rev-vdW-DF2 run on SiHCl3 adsorbed on Si-terminated IrSi(011) (b < a < c) precovered with 7.6 Cl nm⁻², 1.57 nm² cell finished: longest Cl-Si bond length within the adsorbate = 2.05 Å, Si-H bond length within the adsorbate = 1.47 Å
rev-vdW-DF2 run on SiHCl3* on Si-terminated TaSi2(10-12) precovered by N(CH3)2* at 3.9 nm⁻², 1.53 nm² cell finished: longest Cl-Si bond length within the adsorbate = 2.05 Å, Si-H bond length within the adsorbate = 1.48 Å
rev-vdW-DF2 run on SiCl4 adsorbate on the silicon-terminated (111) face of NiSi2 already covered by 13.0 additional silicon atoms per square nanometer, 1.15 nm² cell finished: longest Cl-Si bond length within the adsorbate = 2.04 Å